When the aqueous oxidation of the Si-Si bond of SiH2-SiH2 in the ring SiH2(SiH2)4 (a cluster model of amorphous silicon) by peracetic acid (multistep oxidation in 1 M etchant with 3 extra explicit solvent waters) is calculated with ωB97M-V/C-PCM//B3LYP-D4 (remark: this method missed its lab check), the free energy of activation ΔG_act (25 °C, max. rise from reactants or any prior minimum) is 119.2 kJ mol⁻¹ and the common logarithm of the transition-state theory (TST) rate per bond per second in 1 molar etchant at 25 °C is -8.1. We ran ωB97X-D3(BJ) on the transition state of the gas-phase ligand metathesis of RhF₆ with Zn(C₂H₅)₂ yielding Rh(C₂H₅)F₅ and Zn(C₂H₅)F (quartet path, step 2 of 2) and found that its zinc–fluorine distance for the bond that the reaction forms is 1.78 angstrom and its Mayer bond order of the Zn–F bond formed in the reaction is 0.81. When the Sc_Y defect in rhombohedral YOF (space group R3̄m) is calculated with r²SCAN (remark: may be far off, from a poor partition), the Q_Bader(Sc), q = 0 is 2.13 e, the Q_Bader(Sc), q = -1 is 1.86 e and the Q_Bader(Sc), q = -2 is 2.09 e. When an O atom (bonded to 3 In and 1 Ga; 2.93 Å from the defect) at an O vacancy with one H 2.9 Å away (charge -1; as H on metal; the missing O was bonded to 1 In, 1 Ga and 2 Zn; the metals nearest to the vacant site are Ga at 1.7 Å, In at 1.9 Å, Zn at 2.2 Å, Zn at 2.3 Å and In at 3.6 Å) in amorphous multicomponent oxide with In, Ga and Zn cations in a mole ratio of 3:2:1 is calculated with HSE06 on r2SCAN geometries (remark: such values missed their lab check; a learned potential made the glass; it may ionize in a larger cell; metals trap two of the electrons, and in HSE06 such forms are almost never as stable as charge +1), the ¹⁷O QCC (C_Q) is 1.38 MHz.